r²SCAN gives chalcopyrite copper indium disulfide [I-42d] (at a pressure of 1.5 GPa) a change in volume of -1.932 %.
HSE06 predicts that tetragonal La2Zr2O5Te2 [I4/mmm] (at a pressure of 3 GPa) has a change in volume of -6.452 %.
r²SCAN gives trigonal CsLiTeCl6 [P312] (at a pressure of 4 GPa) a change in volume of -19.44 %.
r²SCAN gives Mg2CdZnO4 [P-4m2] (at 6 GPa) a change in volume of -4.208 %.
r2SCAN+D3(BJ) predicts that trigonal HfZrTiSe6 [P312] (at a pressure of 1 GPa) has a change in volume of -2.866 %.
r²SCAN gives Hf3ZrGe4Sb4 [I4mm] (at 3 GPa) a change in volume of -2.629 %.
r2SCAN+D3(BJ) predicts that rhombohedral Ti3S3Se2Te [R3] (at a pressure of 1.5 GPa) has a change in volume of -3.960 %.
r²SCAN gives Sc2InAlN4 [P3m1] (at 12 GPa) a change in volume of -10.98 %.
r²SCAN gives HfZr3Pd2 [P4mm] (at 8 GPa) a change in volume of -5.321 %.
HSE06 predicts that trigonal BaSbAsO6 [P312] (at a pressure of 16 GPa) has a change in volume of -11.40 %.
r²SCAN predicts that tetragonal Pd2Ni4ZnCd5 [I4/mmm] (at a pressure of 1.5 GPa) has a change in volume of -1.087 %.
r²SCAN gives rhombohedral Sr3CuAg2As3 [R32] (at a pressure of 4 GPa) a change in volume of -6.059 %.